{"compound": "NiZn3", "space_group": "I4/mmm", "method": "r2SCAN meta-GGA", "calculated electronic band gap [eV]": 0.0}
{"compound": "Li2MgH4", "space_group": "Fd-3m", "method": "r2SCAN meta-GGA", "mass density [g/cm^3]": 1.05, "ΔE vs. competing phases [meV atom⁻¹]": 36}